HSE06 gives trigonal YIn₂B₃O₉ (P3̄c1) a computed lowest direct bandgap of 5.73 eV, a computed band gap in the presence of spin-orbit coupling of 5.27 eV, a mass per unit volume of 5.01 g/cc and a decomposition energy (negative if stable) of 12 meV/atom.

r2SCAN predicts that tetragonal ReGaO₅ (I4̄) has a computed band gap Eg of 2.30 eV.

r2SCAN predicts that Fe2ZrSi (Fm-3m) (elements: metals) has an energy cost of the most favourable interchange of two atoms of different species of 2.41 eV.

r2SCAN+rVV10 gives orthorhombic Pb₃Se₂S (Pnma) a K0 of 56 GPa.